Calculated properties

Within DFT-r2SCAN, CsCd₄Bi₃ in P4/mmm (remark: without LO-TO splitting) is found to have an ω_max(Γ) of 129 cm⁻¹.
HfRhCuSn in F4̄3m was studied in DFT-HSE06 (remark: without LO-TO splitting), where its ω_max(Γ) equals 168 cm⁻¹.